{"formula": "fluorinated wurtzite ZnO(10-10), with 11.9 F per nm²", "case": "Cl atom (in Cl4Ta; bonded to Ta, and to Zn of the surface; one of 2 alike) of reacted TaCl5 (split into Cl4Ta (on F, O and Zn) and Cl (on Zn)), coverage 0.75 per nm²", "xc": "r²SCAN+rVV10", "remark": "the surface is metastable, as it has a lower form; other products may be lower", "Cl–Ta bond length [Å]": 2.59, "adsorbate–surface Cl–Zn bond length [Å]": 2.25, "Δz above the uppermost heavy atom of the adsorbate-free surface [Å]": 1.7}